First-principles data

## Ca2Ge3O8 (C2/m), (110) surface plane, 5.1 Å thick layer
LDA results
calculated minimum direct band gap: 3.208 eV

## BiF3 (Pnma)
HSE12s results
calculated minimum direct band gap: 6.217 eV

## Cd4HgS3Se2 (R3m), (010) surface plane, 6.3 Å thick layer
HSE06 results
calculated minimum direct band gap: 2.341 eV

## CsSnSb (P63mc), (11-20) surface plane, 9.0 Å thick layer
HSE12s results
calculated minimum direct band gap: 0.871 eV

## C3N2H4I (C2/m)
HSE06+D3 results
calculated minimum direct band gap: 3.865 eV

## MgCd4Se2Te3 (R3m), (11-20) surface plane, 6.7 Å thick layer
r2SCAN results
calculated minimum direct band gap: 1.997 eV

## Na4UO5 (I4/m), (001) surface plane, 4.6 Å thick layer
HISS+SOC results
calculated minimum direct band gap: 4.492 eV

## AuRhO2 (P63/mmc), (10-10) surface plane, 5.3 Å thick layer
HISS+SOC results
calculated minimum direct band gap: 1.618 eV